Calculations on rhombohedral VS$_2$ (space group R3m, #160) (uniaxial [1$\bar{1}$00] strain of -3.6%) with HSE06+D3(BJ) yield an average volume per atom of 15.9 Å³/atom.
Calculations on orthorhombic In$_3$BAs$_4$ (space group Pmm2, #25) with HISS yield an average volume per atom of 23.7 Å³/atom.